Compound	Space group	System	Theory	Harmonic average of the effective mass of holes over crystal directions [m0]	Strain energy [meV/atom]	Longitudinal stress in uniaxial tension (+) or compression (−) [GPa]
Cd2ZnS2Se	Imm2	+1% uniaxial strain along [100]	DFT-PBEsol	0.251	0.333	0.565